According to hybrid DFT (HSE06), SrGa₂P₂ (P2₁/c, no. 14) has a computed band-gap energy of 1.71 eV.
At the hybrid DFT (HSE06) level, C₁₄H₁₅NO₂S (P-1, no. 2) shows a computed band-gap energy of 5.09 eV.